DD-r²SCAN predicts that the Si–Hf complex (Si_Al–Hf_Al) in theta-alumina (ground-state structure at each charge state q) (remark: the supercell may bias an open shell's anisotropy; not checked against measurements) has a dΔE_f/dε for (001) in-plane biaxial strain (positive in tension), q = -1, ε_F = 0 at the VBM of -141 meV/% and a linear coefficient of E_f(ε) for uniaxial stress in the [100] direction, ε > 0 in tension, charge state -1, ε_F at the VBM of 24 meV/%. HSE predicts that the Sr–Nb complex (Sr_Hf–Nb_Hf) in baddeleyite-type hafnium oxide (ground-state structure at each charge state q) (remark: the pair may not be bound; the supercell may bias an open shell's anisotropy; not checked against measurements) has a dΔE_f/dε for (001) in-plane biaxial strain (positive in tension), q = -3, ε_F = 0 at the VBM of -387 meV/% and a linear coefficient of E_f(ε) for uniaxial stress in the [100] direction, ε > 0 in tension, charge state -3, ε_F at the VBM of -209 meV/%.